First-principles data

crystal; space group; system; theory; remark; result
dissociation of adsorbed SiH3N(CH3)2 into adsorbed SiH2N(CH3)2 and H on Ni/Si-terminated NiSi(010) (b < a < c setting); -; -; harmonic transition-state theory on rev-vdW-DF2; this method missed its lab check on barriers; "log10 of the forward rate constant in s⁻¹ (200 °C) 13.0; log10 of the forward rate constant in s⁻¹ (300 °C) 13.1; log10 of the forward rate constant in s⁻¹ (400 °C) 13.1; log10 of the backward rate constant in s⁻¹ (300 °C, per site at unit coverages) 7.0; log10 of the reaction probability per collision from the gas (300 °C) 0.0"
monoclinic zirconia; No. 14; Sc–H complex (Sc_Zr–H_i), charge 0, atom: O with 1 H at 0.99 Å, 1 Sc at 2.19 Å, 2 Zr at 2.19 to 2.27 Å and 1 O at 2.60 Å, 1.0 Å from the defect; PBEsol ΔSCF on r2SCAN geometries; such values missed their lab check; "core-level O 1s binding-energy shift (relative to the same site in the perfect crystal) 1.70 eV; core-level O 1s binding-energy shift (relative to the mean over O's sites in the perfect crystal) 1.48 eV"